Calculated properties

Al$_{2}$BaPt(11-20) surface (R3m), 8.7 Å thick film
functional: rMS-RPBEl
electron work function: 2.84 eV

Hf2VS2Se4 (Cm), sheet, 2 layers
functional: r²SCAN+D3(BJ)
electron work function: 5.98 eV